Computed values

crystal  method  remark  relative energy E<sub>rel</sub> vs. the P63mc (form 1) polymorph [meV atom⁻¹]
zinc-blende ZnS  PBEsol  doubtful: the k-mesh, or the interpolation on it, may be too coarse  -1.14
beta-silicon carbide  PBE  -  0.37